Calculated properties

- gaseous Ir(PF3)3, name: tris(trifluorophosphine)iridium: binary-encounter-Bethe (BEB) theory on Hartree-Fock orbitals with an ωB97M-V threshold (remark: not checked against measurements; Hartree-Fock's electronic state may differ from DFT's) k_iz (Maxwellian, T_e = 2 eV) 3.6e-16 m³/s, k_iz (Maxwellian, T_e = 3 eV) 2.6e-15 m³/s, k_iz (Maxwellian, T_e = 5 eV) 1.7e-14 m³/s, k_iz (Maxwellian, T_e = 10 eV) 9.8e-14 m³/s
- clean RuAl(110), surface Al atom (bonded to 6 Ru and 3 Al, and to Cl of the adsorbate; level with the adsorbate-free surface's top heavy atom) beside reacted SiMe3Cl (split into C2H6Si (on Ru), CH3 (on Ru) and Cl (on Al and Ru)), at a coverage of 1.00/nm²: r2SCAN ΔSCF on r2SCAN+rVV10 geometries (remark: its lab check passed, but had no case like this; its calibration, in a metal, may not carry over; other products may be lower) aluminum 2p3/2 electron binding energy below the Fermi level after calibration against a single experimental peak 72.24 eV
- Br-transfer step from adsorbed SiBrCH3 to the Mo(110) surface, SiBrCH3* → SiCH3* + Br*: harmonic transition-state theory on rev-vdW-DF2 (remark: this method missed its lab check on barriers; no saddle, as the path falls straight to the products; a reactant or product has no intact minimum) log10 of the reverse rate coefficient in s⁻¹ per surface site at 300 °C, for unit coverages of the reacting species -2.8
- SiO2 in the amorphous state, reaction Si-O + H2S → Si-SH + H-O of one molecule with one Si-O bond, a single typical 1.61 Å bond between the attacked Si (bound to 4 O) and the leaving O (bound to 2 Si, bond angle 158°): r2SCAN+rVV10 (remark: a learned potential made the glass) computed HOMO–LUMO gap at Γ of the initial molecule-free cell 6.23 eV, computed zone-center band gap of the supercell with the intact molecule next to the reaction site 4.47 eV, computed band gap E_g at Γ for the transition structure 4.46 eV, computed supercell band gap at Γ in the product state 5.00 eV
- Cu monomer on Rh(100): r2SCAN+rVV10 (remark: this method missed its lab check on barriers; the program warned about an electronic state) minimum activation energy for surface diffusion by hopping 0.656 eV
- the aqueous equilibrium [MoO4]²⁻ + C4H6O5 ⇌ [MoO2(C4H3O5)(OH)]²⁻ + H2O, ligand, in any protonation state: L-malate: LC-ωPBE-D3(BJ)/SMD//B3LYP-D4 with no outer waters (remark: not checked against measurements, and ωB97M-V/SMD's mean absolute error on binding constants is 8.1 log units) log K_eq at 25 °C 11.4
- low-density a-InGaZnO4 model with ρ = 5.24 g·cm⁻³, O atom (bonded to 2 In and 1 Ga; 3.35 Å from the defect) at an O vacancy (charge 0; the missing O was bonded to 1 In, 1 Ga and 1 Zn; nearest metals Ga at 1.5 Å, Zn at 1.7 Å, In at 2.3 Å, Zn at 3.0 Å and Zn at 3.2 Å): HSE06 on r2SCAN geometries (remark: such values missed their lab check; a learned potential made the glass; the structure isn't a minimum in HSE06) C_Q(¹⁷O) 3.41 MHz
- C (No. 227), Cl_i migration, path: the lowest for long-range travel, charge -1: HSE06 (remark: a change of spin could lower the barrier; the same calculation in r2SCAN missed its lab check) ΔV_m (> 0 if the migration barrier rises under compression) 1.3 Å³, strain derivative of the migration barrier for biaxial strain in the (001) plane (tensile positive), minimum over orientations -245 meV/%, biaxial strain sensitivity of the activation energy for migration, (001) plane, tension positive, signed maximum over orientations 19 meV/%, min. dE_m/dε over orientations (uniaxial stress ∥ [110], tensile ε > 0) -154 meV/%, max. dE_m/dε over orientations (uniaxial stress ∥ [110], tensile ε > 0) 121 meV/%
- gas-phase dissociation Ga(OiPr) → Ga + OiPr: r2SCAN-D4//ωB97X-D3(BJ) (remark: not checked against measurements) 0 K bond dissociation energy 4.03 eV
- isolated slab with 8 metal-atom layers built from bulk ferroelectric Pca21 HfO2 in the (110) orientation, c as the polar axis, uptake of 3 HF per surface in a 36 Å² cell: r2SCAN+rVV10 (remark: not checked against measurements) cation interlayer relaxation Δd_1,2 vs. bulk (counted from the surface inward, top and bottom averaged) 2.7 %, cation interlayer relaxation Δd_2,3 vs. bulk (counted from the surface inward, top and bottom averaged) -1.5 %, cation interlayer relaxation Δd_3,4 vs. bulk (counted from the surface inward, top and bottom averaged) 2.0 %, cation interlayer relaxation Δd_4,5 vs. bulk (counted from the surface inward, top and bottom averaged) -1.1 %
- breakdown of CoH(PF3)3 already adsorbed on Co/Si-terminated CoSi(100) into CoH(PF3)2* and PF3*: harmonic transition-state theory on r2SCAN+rVV10//rev-vdW-DF2 (remark: the same calculation in rev-vdW-DF2 missed its lab check on barriers; the slab's lower magnetic state isn't used) log10 of the reverse rate coefficient in s⁻¹ per surface site at 300 °C, for unit coverages of the reacting species -3.7
- clean TiN(100) surface, ordered monolayer of the carboxylic acid C9H18O2 (R-COOH → RCOO* + ½ H2, R = octyl), packing density 4.48 molecules/nm², 2 per supercell: rev-vdW-DF2 (remark: this kind of calculation missed its lab check; such changes were mostly too negative) work function change upon coating 0.10 eV
- wurtzite GaN (P63mc), B on Ga's site next to F on N's site, in its lowest form at each charge: HSE06 (remark: its two charges lie on unlike sites or axes; a charge isn't stable at this strain; not checked against measurements) defect level E(+2/0) − E_v, (001) biaxial strain of +2% 3.064 eV
- W (Im-3m), Hf on W's site: LAK + defect scattering theory (remark: spin-orbit coupling would change it) residual resistivity per atomic percent in the dilute limit 2.69 μΩ cm per at.%
- diamond cubic Si (No. 227), interstitial Ti atom, net spin moment: 3 μB for charge +1, 2 μB for charge 0: r²SCAN (remark: this level is far from its measurements; this method missed its lab check) donor level (0/+) above E_v 0.69 eV, donor level (0/+) below E_c 0.08 eV [measured: Si (Fd-3m): defect level above the valence band = 0.89 eV (for Ti, donor (0/+), interstitial), defect level below the conduction band = 0.26 eV (for Ti, donor 0/+, interstitial)]
- Al2Sc (No. 227), Al self-interstitial, near-⟨1-11⟩ Al-Sc split interstitial on the Sc site: RPBE + dilute-defect thermodynamics (remark: not checked against measurements) effective defect formation energy E_f,eff from the local Arrhenius slope of concentration at 300 °C, stoichiometric compound 3.58 eV, effective formation energy at 300 °C with 0.2 at.% excess Al 3.13 eV, effective formation energy at 300 °C with 0.2 at.% excess Sc 4.04 eV